Calculated properties

| formula | case | functional | remark | ΔΦB for electrons (P away from electrode − P toward electrode) [eV] |
|---|---|---|---|---|
| short-circuited Mo(110)/Hf0.5Zr0.5O2(001)/Mo(110) capacitor with a polar Pca2_1 film | 8 cation planes thick, ordered alloy, bcc Mo strained to fit the film, abrupt single-domain model, polarization counted from cubic fluorite, with Sr in place of all the outermost cations and 1 O removed for each outermost cation at its top interface, at the top electrode | PBEsol with a finer k-mesh on r2SCAN+rVV10 geometries | the same calculation in r2SCAN+rVV10 missed its lab check; includes any change in the interface's bonding | -0.32 |
| ferroelectric orthorhombic (Pca2_1) Hf0.5Zr0.5O2(111) sandwiched between short-circuited Ir(111) electrodes | 6 cation planes thick, ordered alloy, fcc Ir strained to fit the film, abrupt single-domain model, polarization counted from cubic fluorite, with 1/2 O removed for each outermost cation at its top interface, at the bottom electrode | PBEsol on r2SCAN+rVV10 geometries | the same calculation in r2SCAN+rVV10 missed its lab check; includes any change in the interface's bonding | -0.17 |